- RuO4 (#15): r²SCAN+D3(BJ) electron effective mass 2.37 mₑ
- Ba2SnTiO6 (P4/mmm): rSCAN (remark: doubtful: it includes the strain energy of another functional's geometry) E_f -2.9 eV/atom
- WRe3Se2Te6 (#156): optB88-vdW (remark: doubtful: it includes the strain energy of another functional's geometry) E_f 0.1 eV/atom
- ordered Zr0.5Ti0.5S2 (#119): PBEsol calculated E_gap 0.0 eV
- Ga2AlN3 (#44), -1% uniaxial strain along [010]: PBEsol static dielectric constant ε_0 10
- high-temperature clinoenstatite (MgSiO3) (C2/c), +2% uniaxial strain along [001], other dimensions held: PBE strain energy 2.624 meV/atom, stress along the uniaxial loading direction (positive for tension) 4.011 GPa
- RuFeCd2O6 (#63): PBE+U cell volume per atom 18 Å3/atom
- MnFePdNi9 (#99): PET-OMat-S (machine-learned potential) cell volume per atom 11 Å3/atom
- SbB2N3 (#12): PBEsol (remark: doubtful) crystal density 3.857 g/cm3, lattice parameter along the a axis 13.84 Å
- Al3P2As (#21), +2.4% biaxial strain in the (001) plane: PBE+D3 strain energy 8.987 meV/atom, average of the two in-plane principal stresses (tension taken as positive) 2.735 GPa
- ordered ZnS0.5Te0.5 (#156), +3.38% shear strain between [1-100] and [11-20]: Stillinger-Weber (force field) strain energy 3.685 meV/atom, shear stress 1.442 GPa
- CuSbS2 (C2/c): PBE avg. 1NN shell distance (Cu site) 2.295 Å
- Cr3GaO (#221): PBE cell volume per atom 11 Å3/atom
- ordered Sn0.75Si1.25C (#156): PBE D(E) averaged from about 0.4 eV below to about 0.4 eV above E_F 0.203 states/eV per atom
- MgTl2N2 (#166): MACE-MPA-0 (machine-learned potential) E_f 0.3 eV/atom
- H2Mg2SiO5 (#44), -1% biaxial strain in the (001) plane: SCAN calculated E_gap 5.0 eV